In8P7As in Fmm2 | GFN1-xTB (tight binding) | θ_D from elastic constants: 252.4 K